Simulation summary

LiCdF3 in Pm-3m was studied in DFT-PBE, where its softest optical mode frequency at q = 0 (negative if unstable) equals -225.6 cm⁻¹ and its one-third of the trace of the high-frequency dielectric tensor equals 2.214. Within r²SCAN+D3(BJ), Mo3S8Ta in P-6m2, no. 187 is found to have a density of states N(E) averaged over approximately EF ± 0.4 eV of 0.165 states/eV per atom. Measurements on unstrained Ge2Sb2Te5 (hexagonal, P-3m1) find an optical gap of 0.5 eV. hexagonal GST in P-3m1, no. 164 ([0001], [1-100] shear strain component = +3.6%) was studied in HSE06@PBE, where its calculated band-gap energy equals 0.46 eV. Co2PtPd in Pmmm (+1.5% biaxial strain in the (001) plane) was studied in DFT (LDA), where its density of states N(E) averaged over approximately EF ± 0.2 eV equals 1.246 states/eV per atom, its ⟨vF⟩ equals 2.983 10⁵ m/s, its spin polarisation in the vicinity of the Fermi level equals -68.41 % and its largest local magnetic moment (spin contribution) equals 1.801 Bohr magnetons.